Within r2SCAN, the 121Sb Mössbauer resonance in La2Ir4Ge3Sb in P-4m2 is found to have a Sb Mössbauer isomer shift with respect to InSb of 2.29 mm/s, a Mössbauer quadrupole coupling of antimony of 5.42 mm/s, an EFG V_zz (Sb) of -12.4 ×10²¹ V/m² and an asymmetry parameter of the electric field gradient at Sb of 0.00.